Computed values

[optB88-vdW//rev-vdW-DF2] C₂H₅* + O* → CH₃CH* + OH* on Ru(101̄1) (remark: not checked against measurements): reaction energy relative to isolated adsorbed species, without coadsorbate interactions = 0.12 eV